## Pd3Ag [C2/m]
HSE06 results
calculated energy gap: 0.00 eV

## K2CdSnS4 [C2], +1.6% uniaxial strain along [010], other dimensions held
r²SCAN results
average nearest-neighbor distance ⟨d_NN⟩: 2.616 Å
minimum first-shell distance around K: 3.054 Å
distance from K to its farthest first-shell neighbor: 3.579 Å

## AlHf₂Ti [P4/mmm]
HSE06 results
calculated energy gap: 0.00 eV

## AlGaTe₅ [I4̄]
PBEsol results
E_f: -0.25 eV/atom

## ZrTi₂CuN [P4/mmm]
HSEsol+SOC results
lowest ω_opt(Γ) (< 0 if imaginary): 104.7 1/cm

## KLiSe [P4/nmm], 4.5 GPa
PBEsol+D3(BJ) results
calculated energy gap: 3.36 eV

## strontium metavanadate [C2/m], (010) plane strained biaxially by +2.4%
r²SCAN+D3(BJ) results
static relative permittivity: 18.8

## AgGaGeO₄ [I4̄]
PBEsol results
bulk modulus: 73 GPa